DFT results

* Ag4Zn5 in I4/mmm, Au substituting for Zn (next to 4 Ag and 8 Zn), 1 in 15: r2SCAN+rVV10 (remark: doubtful) density of states within about 0.4 eV of the Fermi level 0.244 states/eV per atom
* PdMn2Sc3Ge3 in Amm2: MACE-MPA-0 (machine-learned potential) (remark: not the ground state) shear modulus (Hill average) 51.86 GPa, Young's modulus (Hill average) 128.7 GPa, Poisson's ratio (Hill average) 0.241, longitudinal speed of sound in a polycrystal 4.927 km/s, transverse speed of sound in a polycrystal 2.879 km/s, elastic Debye temperature 371.3 K
* Bi2InSe4 in R-3m: PET-MAD-S 1.6 (machine-learned potential) (remark: doubtful: it includes the strain energy of another functional's geometry) formation energy -0.47 eV per atom
* Nb3W5 in Im-3m, neutral W-on-Nb antisite, 32-atom cell: r2SCAN mean outward shift of the defect site's first shell of neighbours -0.019 Å, largest shift of a host atom 0.019 Å
* Y6As2Sb3Bi in P-1: HSEsol density of states within about 0.4 eV of the Fermi level 0.093 states/eV per atom
* Al4NiPtRu2 in P4/mmm, (110) surface, 8.5 Å film: r2SCAN+rVV10 surface energy 2.28 J/m²
* BeHgMgS3 in P3m1, (11-20) surface, 5.8 Å film: r2SCAN ionization potential 6.05 eV
* AuLa, thin film exposing the (001) face, about 9 Å thick: PBEsol work function 2.88 eV
* KC in I4_1/acd, Si_C center, 1 in 16: HSE06 calculated widest gap near the Fermi level 3.244 eV, calculated gap between filled and empty levels 3.244 eV
* aluminum antimonide in P4_2/mnm, (100) surface, 11.2 Å film: HISS+SOC (remark: doubtful: it includes the strain energy of another functional's geometry) surface energy 0.50 J/m²
* ordered ZnSi0.5Ge0.5P2 in I-4: PBEsol hole mass (harmonic mean over directions) 0.273 m_e, shear modulus (Hill average) 53.14 GPa, Young's modulus (Hill average) 132.6 GPa, highest zone-centre vibration of the computed cell 467.5 cm⁻¹, energy of mixing from ZnSiP2 and ZnGeP2 in the I-42d structure 0.242 meV/atom, Poisson's ratio (Hill average) 0.248
* TaHf3S2Te5Se in Pm: rVV10 volume 27.9 Å³ per atom
* Ge2Si13As in P1, close pair: HSE06 (remark: doubtful: it includes the strain energy of another functional's geometry) interaction energy of the pair (negative for attraction) -0.201 eV
* AlZn4Pd5 in P4/mmm: PBEsol volume 13.8 Å³ per atom
* Co8NbTa2Ti in Pmm2, Ti_Co^× center (site 4 of 4), 24-atom cell, from the pure elements: PBEsol formation energy -0.06 eV
* Cu5Pd4 in I4/mmm, (110) surface, 17.0 Å film: PBEsol calculated band gap 0.00 eV
* BiPdMg2 in P4/mmm, (110) surface, 9.3 Å film: PET-OMat-S (machine-learned potential) surface energy 0.60 J/m²
* CrCsSe2 in R-3m, (11-20) surface, 5.8 Å film: HSE06 calculated band gap 0.00 eV
* Ga3BN3P in P3m1, V_Ga^× center (site 1 of 3), 32-atom cell: r2SCAN+D4 (remark: doubtful: the moment doesn't fit the electron count, so bands are partly filled on this k-mesh) net spin moment of the cell 2 μB, largest spin moment on one atom 0.535 μB
* Ni3Sb2As2 in P2_1/c, Ag_Ni center (8-fold site), 1 in 12: HSE06 density of states within about 0.4 eV of the Fermi level 0.383 states/eV per atom
* NbTi3O8 in Pmm2, neutral Nb-on-Ti antisite (site 3 of 3), 24-atom cell, from the pure elements: r2SCAN+SOC formation energy 2.31 eV
* Mg3La, (0001) film, about 8 Å thick, with Ca for the outermost La: r2SCAN (remark: doubtful) density of states within about 0.2 eV of the Fermi level 0.866 states/eV per atom
* Cs3BAs2 in C2/c, (110) surface, 13.5 Å film: PBEsol surface energy 0.18 J/m²
* AlGa2MgCa in I-4m2: r2SCAN volume 20.9 Å³ per atom
* ordered Ga1.5Al0.5Se0.5Te2.5 in Cm, (010) surface, 8.3 Å film: WC (remark: doubtful: it includes the strain energy of another functional's geometry) surface energy 0.30 J/m²
* ordered Mg0.5Zn0.5In2O4 in R3m, O_i^× center, 28-atom cell, from the pure elements: LDA (remark: doubtful: it includes the strain energy of another functional's geometry) formation energy 1.21 eV
* V11Co in Immm, (001) surface, 6.1 Å film: PBEsol density of states within about 0.2 eV of the Fermi level 1.651 states/eV per atom
* TaNbAu2 in Cmm2, (010) surface, 6.3 Å film: PBEsol density of states within about 0.2 eV of the Fermi level 0.803 states/eV per atom
* Ga3Au4Sb3 in P3m1, Ag_Au center (site 3 of 4), 1 in 12: r2SCAN lattice constant a 4.418 Å, lattice constant c 13.11 Å, mean distance from the doped site to its 8 nearest neighbours 2.787 Å, change in volume per atom 0.174 %
* BaRb2O2 in C2/m, Na_Ba center, 1 in 7: PBEsol substitution energy 3.81 eV
* NaRb2P in P6_3/mmc, (10-10) surface, 13.7 Å film: BLYP ionization potential 1.16 eV
* La2S3 in C2/m, neutral S interstitial, 30-atom cell, La-rich: r2SCAN formation energy 4.30 eV